Computed values

Calculations on tetragonal ordered GaP₀.₂As₀.₄Sb₀.₄ in I4̄m2 with SevenNet-0 (machine-learned potential) yield an elastic stiffness coefficient c44 of 21.69 GPa, a Voigt-Reuss-Hill Poisson ratio ν_VRH of 0.328, a Vickers hardness (empirical model) of 2.917 GPa, an aggregate compressional wave velocity V_P of 3.861 km s⁻¹, a transverse elastic wave velocity in the polycrystal of 1.952 km s⁻¹ and a Debye characteristic temperature from elastic data of 221.9 K.
With PET-MAD-S 1.6 (machine-learned potential), we obtain for rhombohedral ordered Rb₂S₀.₅Se₀.₅ in R3̄m an elastic stiffness coefficient c44 of 8.19 GPa, a Voigt-Reuss-Hill Poisson ratio ν_VRH of 0.305, an aggregate compressional wave velocity V_P of 2.899 km s⁻¹, a transverse elastic wave velocity in the polycrystal of 1.537 km s⁻¹ and a Debye characteristic temperature from elastic data of 148.3 K.
Calculations on trigonal PbGaIO₆ in P312 with MACE-MPA-0 (machine-learned potential) yield an elastic stiffness coefficient c44 of 35.90 GPa, a Voigt-Reuss-Hill Poisson ratio ν_VRH of 0.288, an aggregate compressional wave velocity V_P of 4.650 km s⁻¹, a transverse elastic wave velocity in the polycrystal of 2.538 km s⁻¹ and a Debye characteristic temperature from elastic data of 344.9 K.
Calculations on NbMoN in P4/nmm with PET-OMat-S (machine-learned potential) yield an elastic stiffness coefficient c44 of 111.3 GPa, a Voigt-Reuss-Hill Poisson ratio ν_VRH of 0.284, an aggregate compressional wave velocity V_P of 7.263 km s⁻¹, a transverse elastic wave velocity in the polycrystal of 3.991 km s⁻¹ and a Debye characteristic temperature from elastic data of 568.3 K.